## Ag3MoBr6Cl2 (space group C2/m, No. 12)
r2SCAN+U+rVV10 results
average Bader volume of Ag: 18.0 Å3
average Bader volume of Mo: 14.9 Å3
average Bader volume of Br: 31.5 Å3
average Bader volume of Cl: 27.0 Å3

## C14H16O4S (space group P-1)
r2SCAN+rVV10 results
average Bader volume of C: 8.6 Å3
average Bader volume of H: 6.4 Å3
average Bader volume of O: 14.8 Å3
average Bader volume of S: 25.4 Å3